Simulation summary

Formula & Symmetry & Theory & Remark & Result \\
\hline
MoCa$_{3}$N$_{3}$ & #176 & r2SCAN & - & bulk modulus B 51 GPa \\
C20H11ClN2O3 & P-1 & r²SCAN+rVV10 & - & conduction-band effective mass 4.90 m_e \\
SnInYCl$_{6}$ & #149 & r²SCAN+rVV10 & - & calculated SOC-corrected minimum direct gap 3.46 eV \\
Ba4LaPu3O12 & Im-3m & r2SCAN & - & shortest Pu–O distance 2.10 Å; shortest La–O distance 2.33 Å; shortest Ba–O distance 3.13 Å \\
Ca(ClO$_{4}$)$_{2}$·4H$_{2}$O & #2 & r²SCAN+rVV10 & - & mean Bader basin volume V$_{Bader}$ of Ca 11.6 Å3; mean Bader basin volume V$_{Bader}$ of H 1.9 Å3; mean Bader basin volume V$_{Bader}$ of Cl 5.3 Å3; mean Bader basin volume V$_{Bader}$ of O 16.1 Å3 \\
CaHfGe2O7 & C2 & r2SCAN & - & occupation n_2p per O atom 5.1; mean energy of the filled oxygen 2p states measured from the valence band edge -1.96 eV \\
BiPd$_{9}$Sc$_{2}$ & #123 & r2SCAN & - & optical dielectric constant (real part, 633 nm) 10; imaginary part of the dielectric function at 633 nm 29 \\
Y2GaAs & Cmcm & r2SCAN & - & optical reflectivity R at 450 nm 40 %; optical reflectivity R at 550 nm 39 %; optical reflectivity R at 633 nm 40 %; optical reflectivity R at 650 nm 40 % \\
UHgI$_{4}$ & #15 & r²SCAN+rVV10 & - & formation energy relative to the convex hull 117 meV/atom; cohesion energy 2.91 eV per atom; density 6.22 g/cm^3; formation energy per atom including spin-orbit coupling -0.796 eV per atom \\
MoTi$_{2}$ & #139 & r2SCAN & - & E$_{f}$ -0.04 eV per atom \\
CuAgAsS$_{4}$ & #82 & r2SCAN & - & ρ × λ (worst axis) 58.0 ×10⁻¹⁶ Ω m²; spin polarization of the current -63 % \\
Sn$_{4}$Ni$_{4}$Sc$_{3}$ & #71 & r2SCAN & - & E$_{f}$ -0.42 eV per atom \\
C14H14Br2NbO4 & C2/c & r²SCAN+rVV10 & - & mean Bader basin volume V$_{Bader}$ of Nb 13.0 Å3; mean Bader basin volume V$_{Bader}$ of H 5.9 Å3; mean Bader basin volume V$_{Bader}$ of C 9.1 Å3; mean Bader basin volume V$_{Bader}$ of O 15.5 Å3; mean Bader basin volume V$_{Bader}$ of Br 39.9 Å3 \\
Ir$_{5}$Ru$_{3}$ & #119 & r2SCAN & - & mean atomic volume 13.9 Å³ per atom \\
C$_{14}$H$_{17}$N$_{3}$O$_{4}$ & #2 & r²SCAN+rVV10 shifted to the HSE06 gap & - & refractive index n (λ → ∞) 1.86; electronic contribution to the dielectric constant 3.46; refractive index at 589 nm 1.98; double refraction at long wavelengths 0.610; birefringence at a wavelength of 589 nm 0.828; optical absorption edge at 1 μm⁻¹ (direct transitions only) 3.13 eV \\
PbV(OH)2F3 & P-1 & r²SCAN+U+rVV10 & - & shortest O–H distance 0.98 Å; shortest H–F distance 1.63 Å; shortest V–F distance 1.92 Å; shortest Pb–O distance 2.44 Å \\
MnCuCsBr$_{6}$ & #1 & r²SCAN+U+rVV10 & - & magnetization M 0.00 μB/atom \\
K$_{3}$B$_{12}$H$_{12}$Cl & #166 & r²SCAN shifted to the HSE06 gap & - & optical absorption edge at 1 μm⁻¹ (direct transitions only) 6.66 eV; calculated absorption threshold measured from the band-gap energy 0.19 eV; optical absorption edge at 10 μm⁻¹ (direct transitions only) 7.39 eV; optical absorption coefficient for vertical transitions at a wavelength of 589 nm 0.00 per μm; ideal solar cell efficiency η (thickness L = 0.5 μm, direct absorption) 0.0 % \\
CaCd(OH)2Cl2 & P3m1 & HSE06 & - & calculated electronic band gap 4.92 eV \\
MoPt6Cu & P4/mmm & r2SCAN & - & density of states at the Fermi energy including spin-orbit interaction 0.64 per eV per atom \\
AuAg$_{3}$F$_{6}$ & #14 & r2SCAN & - & average net Bader charge per Ag atom 0.80 e; average net Bader charge per Au atom 1.48 e; average net Bader charge per F atom -0.65 e \\
Au$_{3}$Pd$_{4}$Mg$_{2}$ & #12 & r2SCAN & - & density of states at the Fermi energy including spin-orbit interaction 0.28 per eV per atom \\
Zr$_{2}$MnTl$_{2}$S$_{6}$ & #12 & r²SCAN+rVV10 & - & magnitude of the Mn spin magnetic moment with spin-orbit coupling 4.32 Bohr magnetons \\
Cu$_{2}$PS$_{4}$ & #121 & r2SCAN & - & η$_{Q}$(S) 0.37; absolute value of the nuclear quadrupole coupling constant of sulfur 27.3 MHz; highest S NQR frequency 14.0 MHz \\
SnHg$_{2}$Cs$_{2}$Br$_{4}$ & #139 & r²SCAN+rVV10 & - & occupation n_5p per Sn atom 2.0; occupation n_4p per Br atom 5.6; occupied Br 4p band centre relative to E$_{F}$ -3.21 eV \\
PtTh$_{2}$P$_{2}$ & #194 & r2SCAN & - & perceptual lightness L* 69; redness (a*) 7; yellowness (b*) 8; CIELAB chroma 10 \\
Sm$_{2}$SCl$_{4}$ & #15 & r²SCAN shifted to the HSE06 gap & - & refractive index n (λ → ∞) 2.06; electronic contribution to the dielectric constant 4.23; refractive index at 589 nm 2.11; double refraction at long wavelengths 0.061; birefringence at a wavelength of 589 nm 0.071; reciprocal dispersive power 26 \\
NbVCo2Ge2 & Pm & r2SCAN & - & G 103 GPa; Young's modulus of elasticity 261 GPa; Poisson's ratio ν 0.27; density 7.80 g/cm^3; bulk modulus B 193 GPa; elastic anisotropy (universal index) 0.00 \\
YC$_{2}$O$_{6}$ & #122 & r2SCAN & - & mean atomic volume 11.5 Å³ per atom \\
Zn$_{4}$Cu$_{3}$Y$_{2}$ & #69 & r2SCAN & elastically unstable & density 7.02 g/cm^3 \\
GaBa$_{2}$AsTe$_{5}$ & #36 & r²SCAN+rVV10 & - & calculated SOC-corrected minimum direct gap 0.86 eV \\
CaGaBi2 & P4/nmm & r²SCAN+rVV10 & - & mean Bader basin volume V$_{Bader}$ of Ca 15.4 Å3; mean Bader basin volume V$_{Bader}$ of Ga 22.9 Å3; mean Bader basin volume V$_{Bader}$ of Bi 36.4 Å3 \\